Computed values

Compound & Space group & Case & Functional & Result \\
\hline
ZnAuRhTa & I-4m2 & - & GGA-PBEsol & average volume per atom 15.1 Å^3/atom \\
MoW2S2Se2Te2 & P3m1 & -1.5% equibiaxial strain in (0001) & HSE06+D3(BJ) & calculated bandgap 0.21 eV \\
C18H12AuS12 & P-1 & - & DFT-LDA & DOS within ~0.4 eV of EF 0.131 states/eV per atom \\
LaBi2 & Cmce & - & SevenNet-l3i5 (machine-learned potential) & min. optical phonon freq. at Γ (imag. as negative) 11.27 cm⁻¹ \\